Computed values

TaWMo3 (I4mm), Zr substituting for W, 1 in 5
functional: r2SCAN
density of states within about 0.4 eV of the Fermi energy: 0.436 states/eV per atom

Ag2Te2O7 (Imma), V substituting for Te (site 2 of 2), 1 in 8
functional: PBEsol
density of states within about 0.4 eV of the Fermi energy: 0.348 states/eV per atom

ScZrPd6 (P4/mmm)
functional: PBEsol
remark: doubtful
density of states within about 0.4 eV of the Fermi energy: 0.370 states/eV per atom

Pd4NiAlP (P4/mmm), substitutional copper on the palladium site, substitution level 1/16
functional: PBEsol
density of states within about 0.4 eV of the Fermi energy: 0.277 states/eV per atom

Y4SiSbTe2 (P2/m)
functional: r2SCAN
density of states within about 0.4 eV of the Fermi energy: 0.286 states/eV per atom

YCoIn5 (P4/mmm)
functional: PBEsol
density of states within about 0.4 eV of the Fermi energy: 0.406 states/eV per atom

AgCu2AlS4 (I-42m), substitutional nickel on the aluminum site, substitution level 1/4
functional: r2SCAN
density of states within about 0.4 eV of the Fermi energy: 0.639 states/eV per atom

Ti2Mo2SSe7 (P3m1), neutral vacant titanium site (site 1 of 2), 36 atoms per supercell
functional: rev-vdW-DF2
remark: doubtful: the cells may differ in a second way, such as a distortion that only some of them made, so their differences needn't come from the stated change
density of states within about 0.4 eV of the Fermi energy: 0.348 states/eV per atom